Simulation summary

Crystal & Space group & Case & Functional & Result & lab value \\
\hline
Mn₄Ti₃V & P4/mmm & - & DFT-PBEsol & length of lattice vector a 2.909 angstrom; cell length c 11.68 angstrom; ρ 6.961 g/cm^3; average nearest-neighbour interatomic distance 2.506 angstrom; average nearest-neighbor distance around V (CN = 8) 2.474 angstrom & - \\
B₂Cr & R-3m & - & DFT-PBEsol & length of lattice vector a 2.893 angstrom; cell length c 19.03 angstrom; ρ 5.315 g/cm^3; average nearest-neighbour interatomic distance 1.847 angstrom; minimum nearest-neighbour distance 1.671 angstrom & B2Cr (AlB2 type, P6/mmm): density = 5.16 g/cm³ (X-ray) \\
ordered In₀.₅Ga₀.₅S₀.₂₅Se₀.₇₅ & Pm & - & HSE06+D3 & length of lattice vector a 6.674 angstrom; cell length b 3.824 angstrom; cell length c 8.649 angstrom; ρ 4.961 g/cm^3; average nearest-neighbour interatomic distance 2.461 angstrom; angle β between the conventional lattice vectors a and c 104.7 ° & - \\
SiTi₃ & Pm-3n & substitutional Hf on the Ti site, 1/24 substitution & DFT-r2SCAN & length of lattice vector a 5.003 angstrom; mean dopant-site bond length (CN = 14) 2.943 angstrom; change in average atomic volume 1.063 % & - \\
HgS₆Zn₅ & P3m1 & - & DFT-PBEsol & length of lattice vector a 3.832 angstrom; cell length c 19.00 angstrom & - \\
AsCrTe & P2₁3 & - & DFT-r2SCAN & length of lattice vector a 6.390 angstrom & - \\
In₂Se & P-3m1 & substitutional Cd on the In site, 1/18 substitution & DFT-r2SCAN & length of lattice vector a 4.147 angstrom; cell length c 5.489 angstrom; mean dopant-site bond length (CN = 6) 3.005 angstrom; change in average atomic volume -1.538 % & - \\
KNaCdPbS4 & C2 & - & DFT-r2SCAN & length of lattice vector a 10.02 angstrom; cell length b 8.784 angstrom; cell length c 7.080 angstrom; ρ 3.847 g/cm^3; average nearest-neighbour interatomic distance 2.629 angstrom; average nearest-neighbor distance around Pb (CN = 4) 2.495 angstrom & - \\